Calculated properties

Calculations on an In atom (bonded to 6 O; 2.80 Å from the defect) at interstitial H (charge -1; as a hydroxyl; nearest metals Ga at 2.4 Å, In at 2.7 Å, In at 2.8 Å, Ga at 2.8 Å and In at 3.0 Å) in indium gallium oxide (amorphous, 2 In per 1 Ga) with r2SCAN (remark: such values missed their lab check, which had only other elements; a learned potential made the glass; it may ionize in a larger cell; metals trap two of the electrons, and in HSE06 such forms are almost never as stable as charge +1) yield a ¹¹⁵In NMR quadrupolar coupling parameter C_Q of 69 MHz and an asymmetry parameter of the nuclear quadrupole interaction of 0.49.

With r2SCAN, we obtain for an In atom (bonded to 5 O; 3.60 Å from the defect) at an O vacancy holding two H (charge 0; as two H on metals; the missing O was bonded to 3 In and 1 Zn; nearest metals In at 2.0 Å, In at 2.1 Å, In at 2.4 Å, Zn at 2.7 Å and In at 3.3 Å) in amorphous In-Zn oxide (In:Zn = 2:1) (remark: such values missed their lab check, which had only other elements; a learned potential made the glass) a ¹¹⁵In NMR quadrupolar coupling parameter C_Q of 212 MHz and an asymmetry parameter of the nuclear quadrupole interaction of 0.49.

With r2SCAN, we obtain for an In atom (bonded to 6 O; 3.76 Å from the defect) at an O vacancy holding one H (charge -1; as H on metal; the missing O was bonded to 4 In; nearest metals In at 2.0 Å, In at 2.2 Å, In at 2.3 Å, In at 2.4 Å and Zn at 3.3 Å) in indium zinc oxide (amorphous, 5 In per 1 Zn) (remark: such values missed their lab check, which had only other elements; a learned potential made the glass; it may ionize in a larger cell; metals trap two of the electrons, and in HSE06 such forms are almost never as stable as charge +1) a ¹¹⁵In NMR quadrupolar coupling parameter C_Q of 169 MHz and an asymmetry parameter of the nuclear quadrupole interaction of 0.49.